Compound, Case, Theory, Remark, Vertical level above valence band of amorphous HfO2 (charge +1 to 0) [eV], Relaxation energy after the vertical transition (charge +1 to 0) [eV], Mass-weighted displacement ΔQ between the charge states (+1/0) [amu^½ Å]
regular O atom (as a self-trapping site) near the interface of amorphous HfO2 on amorphous SiO2, "d = 4.6 Å from interface 2 into a-HfO2, local coordination 2 × Hf", hybrid DFT (HSE06), one site in one model; a metastable level; the glass itself may hold the carrier; this method missed its lab check, 2.06, 1.64, 5.3
interstitial O atom in the vicinity of the a-HfO2/a-Al2O3 interface, "amorphous Al2O3 layer, 0.9 Å away from interface 2, bonded to 2 oxygen when the charge is +2, and to 2 aluminum and 2 hafnium when it is -2", hybrid DFT (HSE06), one site in one model; a metastable level; the glass itself may hold the carrier; the defect moves or rebonds away from this site; not converged with the cell's size; its depth differs with its charge; this method missed its lab check; includes rebonding, 2.87, 2.42, 29.9